Simulation summary

r²SCAN+D3(BJ) gives Nb2YCs3O8 (space group P-3m1) (remark: doubtful) a hole effective mass mh* harmonically averaged over directions of 3.331 m_e.

DFT-PBEsol predicts that InAl2Ga3N6 (space group P1) has a hole effective mass mh* harmonically averaged over directions of 0.580 m_e, a Voigt–Reuss–Hill shear modulus of 98.99 GPa, an aggregate Young's modulus Y (VRH) of 251.5 GPa, a frequency of the highest optical mode at Γ in the computed cell of 721.8 1/cm, a mixing energy relative to InGa5N6 and InAl5N6 in the P31m structure of -0.425 meV atom⁻¹ and a Poisson's ratio νH in the Hill approximation of 0.271.

PBEsol+D4 gives CdNa2SiSe4 (space group I-42m) a hole effective mass mh* harmonically averaged over directions of 0.854 m_e, a Voigt–Reuss–Hill shear modulus of 14.45 GPa, an aggregate Young's modulus Y (VRH) of 37.84 GPa, a C11 of 45.10 GPa and a C12 of 27.09 GPa.

DFT (LDA) gives AlGa2NP2 (space group Imm2) a hole effective mass mh* harmonically averaged over directions of 0.222 m_e.

DFT-PBEsol predicts that NaRhSe2 (space group R3m) has a hole effective mass mh* harmonically averaged over directions of 1.488 m_e, a Voigt–Reuss–Hill shear modulus of 22.78 GPa, an aggregate Young's modulus Y (VRH) of 60.59 GPa, a C11 of 120.0 GPa and a C12 of 45.72 GPa.

DFT-HSE06 predicts that Cs3KPb4O6 (space group R3) has a hole effective mass mh* harmonically averaged over directions of 0.398 m_e, a Voigt–Reuss–Hill shear modulus of 9.67 GPa, an aggregate Young's modulus Y (VRH) of 24.45 GPa, a frequency of the highest optical mode at Γ in the computed cell of 594.0 1/cm, a mixing energy relative to K2Pb2O3 and Cs2Pb2O3 in the I213 structure of 9.298 meV atom⁻¹ and a Poisson's ratio νH in the Hill approximation of 0.264.

DFT-r2SCAN predicts that ordered Rb0.5Li0.5I (space group Immm) (remark: doubtful) has a hole effective mass mh* harmonically averaged over directions of 0.967 m_e.

mBJ gives Li2YO6I (space group R-3) (remark: doubtful) a hole effective mass mh* harmonically averaged over directions of 3.760 m_e.

DFT (LDA) gives HgMg2SeTe2 (space group Cm) (remark: doubtful) a hole effective mass mh* harmonically averaged over directions of 0.573 m_e.

r²SCAN+D3(BJ) gives HgRb2GeSe4 (space group I-4) a hole effective mass mh* harmonically averaged over directions of 0.775 m_e.

optB86b-vdW gives SnMg3SrN4 (space group Cm) (remark: doubtful) a hole effective mass mh* harmonically averaged over directions of 1.160 m_e.

SCAN predicts that ScAgMgTe3 (space group Cm) (remark: doubtful) has a hole effective mass mh* harmonically averaged over directions of 0.947 m_e.

DFT-r2SCAN predicts that YZn3InO6 (space group R3m) has a hole effective mass mh* harmonically averaged over directions of 1.117 m_e.

DFT (LDA) gives Ag3Cs3As2 (space group R-3m) a hole effective mass mh* harmonically averaged over directions of 0.912 m_e.

DFT-r2SCAN gives BaY2ZnSe5 (space group I4/mcm) a hole effective mass mh* harmonically averaged over directions of 0.583 m_e.

DFT-r2SCAN gives HgAg2O4 (space group I41/a) (remark: doubtful: two programs disagree under PBEsol) a hole effective mass mh* harmonically averaged over directions of 2.637 m_e.